{"compound": "Yb4Sb2O", "space_group": "I4/mmm, No. 139", "system": "U: 7, valence: 2", "method": "r2SCAN+U, with Yb²⁺ and U = 7 eV", "top of the occupied 4f states (r2SCAN+U) [eV]": -1.3}
{"compound": "MoBS3", "space_group": "P-3m1, No. 164", "method": "r2SCAN+D4", "volume per atom [Å3/atom]": 16.8}